{"formula": "adatom of iridium on the (011)-oriented surface of MnP-type IrSi terminated by silicon atoms", "case": "ideal cut, lowest-energy termination", "xc": "DFT (r2SCAN)", "remark": "this method missed its lab check on pure metals' adatoms; the perfect crystal would probably distort at 0 K; a lower path may exist; uses lower magnetic states in which it wasn't relaxed; the crystal distorts easily, so it may depend on the cell; may not be converged with the cell's size", "E_f + E_m, diffusion ∥ [100], stoichiometric, 300 °C [eV]": 2.90}